Simulation summary

Nb2Mn4Ga3C3 (space group C2/m); r²SCAN; density: 7.46 g/cm³; cohesive energy: 5.04 eV/atom; states at Fermi level: 0.345 per eV per atom
manganese(VI) oxide (space group Ama2); r²SCAN; volume: 14.3 Å³ per atom
Pt2Se (space group Pm); r2SCAN+rVV10 (remark: the magnetic order is undecided); largest atomic moment: 0.16 μB; magnetisation: 0.02 T; size of the spin polarisation at Fermi level: 3 %; lead of parallel spins over the best other order: 0.0 meV per magnetic atom
Na2SnOsO6 (space group R3); r²SCAN; shear modulus: 35 GPa; Young's modulus: 92 GPa